amorphous 47.3Y2O3–31.2Al2O3–21.4ZrO2 (mol%) by r²SCAN+rVV10 (remark: a learned potential made the glass) -> ρ 4.680 g/cc, Young's modulus (Y) 124 GPa, average cation coordination 5.77, mean bond length ⟨d⟩ 2.153 Å, formation energy per atom -3.63 eV per atom
amorphous 40.3Al2O3–50.7SiO2–9Y2O3 (mol%) by hybrid DFT (HSE06) (remark: a learned potential made the glass) -> calculated E_g (with band tails) 5.51 eV
a-Ga30Si13Ge7Te50 by r²SCAN+rVV10 (remark: a learned potential made the glass) -> ρ 5.025 g/cc, Young's modulus (Y) 33.0 GPa, mean coordination number ⟨r⟩ 3.25, mean bond length ⟨d⟩ 2.607 Å, formation energy per atom -0.136 eV per atom
amorphous 69.5Ta2O5–16.9ZrO2–13.6SiO2 (mol%) by r²SCAN with HSE06's shift (remark: a learned potential made the glass) -> calculated Tauc bandgap E_g 4.79 eV, optical constant n at 633 nm 2.046
amorphous 45.6TiO2–37.4GeO2–17Ta2O5 (mol%) by r²SCAN+rVV10 (remark: a learned potential made the glass) -> ρ 5.020 g/cc, Young's modulus (Y) 72.3 GPa, average cation coordination 5.01, mean bond length ⟨d⟩ 1.881 Å, formation energy per atom -2.70 eV per atom
a-Si0.62Al0.26Ca0.12O1.339N0.274 by r²SCAN+rVV10 (remark: a learned potential made the glass) -> ρ 2.687 g/cc, Young's modulus (Y) 101 GPa, average cation coordination 4.37, mean bond length ⟨d⟩ 1.836 Å, formation energy per atom -2.70 eV per atom
non-crystalline Si29.6Y5.1Al1.8O51.4N12.1 by r²SCAN+rVV10 (remark: a learned potential made the glass) -> ρ 2.960 g/cc, Young's modulus (Y) 101 GPa, average cation coordination 4.26, mean bond length ⟨d⟩ 1.797 Å, formation energy per atom -2.68 eV per atom
amorphous 28.1Sc2O3–28.1Ta2O5–35.9HfO2–7.8ZrO2 (mol%) by DFT (r2SCAN) (remark: a learned potential made the glass) -> dielectric constant κ (static) 19.3
amorphous 75SnO2–25In2O3 (mol%) by r²SCAN+rVV10 (remark: a learned potential made the glass) -> ρ 6.664 g/cc, Young's modulus (Y) 118 GPa, average cation coordination 5.80, mean bond length ⟨d⟩ 2.104 Å, formation energy per atom -1.76 eV per atom
amorphous 49.7HfO2–34.7SiO2–15.6Al2O3 (mol%) by r²SCAN+rVV10 (remark: a learned potential made the glass) -> ρ 5.643 g/cc, Young's modulus (Y) 113 GPa, average cation coordination 5.11, mean bond length ⟨d⟩ 1.921 Å, formation energy per atom -3.32 eV per atom
a-Si0.53Mg0.39B0.08O1.01N0.373 by r²SCAN+rVV10 (remark: a learned potential made the glass) -> mean bond length ⟨d⟩ 1.825 Å, formation energy per atom -2.41 eV per atom
amorphous Si oxynitride with 15% N by DFT (r2SCAN) (remark: a learned potential made the glass) -> formation energy per atom -2.555 eV per atom
a-As29Si12Se36S23 by r²SCAN with HSE06's shift (remark: a learned potential made the glass) -> optical constant n at 1550 nm 2.413
amorphous 84HfO2–16TiO2 (mol%) by DFT (r2SCAN) (remark: a learned potential made the glass) -> dielectric constant κ (static) 20.9
amorphous 41.8Nb2O5–58.2TiO2 (mol%) by r²SCAN+rVV10 (remark: a learned potential made the glass) -> ρ 4.168 g/cc, Young's modulus (Y) 73.4 GPa, average cation coordination 5.51, mean bond length ⟨d⟩ 1.933 Å, formation energy per atom -3.00 eV per atom
amorphous 47ZrO2–30HfO2–23TiO2 (mol%) by DFT (r2SCAN) (remark: a learned potential made the glass) -> dielectric constant κ (static) 23.0
a-Ge10Ga7Te53Se30 by r²SCAN+rVV10 (remark: a learned potential made the glass) -> ρ 5.130 g/cc, Young's modulus (Y) 18.4 GPa, mean coordination number ⟨r⟩ 2.50, mean bond length ⟨d⟩ 2.601 Å, formation energy per atom -0.0792 eV per atom
a-As17Ge5Se78 by DFT (r2SCAN) (remark: a learned potential made the glass) -> dielectric constant κ (static) 9.09
amorphous 71.4SiO2–20.5MgO–8.1La2O3 (mol%) by DFT (r2SCAN) (remark: a learned potential made the glass) -> dielectric constant κ (static) 7.75
a-Hf0.63Zr0.16Sc0.14Y0.07O1.548N0.231 by DFT (r2SCAN) (remark: a learned potential made the glass) -> dielectric constant κ (static) 20.6
amorphous Si79Na21 oxide by DFT (r2SCAN) (remark: a learned potential made the glass) -> dielectric constant κ (static) 5.12
amorphous 72In2O3–20Ga2O3–8Al2O3 (mol%) by DFT (r2SCAN) (remark: a learned potential made the glass) -> dielectric constant κ (static) 13.3
amorphous 61.6SiO2–12.2P2O5–22.1ZnO–4.1La2O3 (mol%) by DFT (r2SCAN) (remark: a learned potential made the glass) -> dielectric constant κ (static) 6.18
amorphous 56In2O3–29Ga2O3–15Al2O3 (mol%) by DFT (r2SCAN) (remark: a learned potential made the glass) -> dielectric constant κ (static) 13.4